DFT results

Task: estimate the PBE+D4 result for monoclinic AlAsGa4PSb3 (No. 8) (-3% uniaxial strain along [001]) (remark: doubtful: it includes the strain energy of another functional's geometry).
Answer: energy relative to the unstrained cell 2.323 meV/atom

Task: estimate the HSE06@PBE result for YAl7N8 (P4/mmm).
Answer: calculated band gap 1.68 eV

Q: What does PBE give for orthorhombic CuO3Sr2 (No. 71) (on the lattice of Sr2PdO3)?
A: The mean distance to the nearest neighbour is 2.186 Å and the mean distance from the Cu site to its 4 nearest neighbours is 1.998 Å.

Q: What does PBEsol give for orthorhombic Hf2S8TiZr (No. 25) (at 4.5 GPa)?
A: The calculated band gap is 0.34 eV.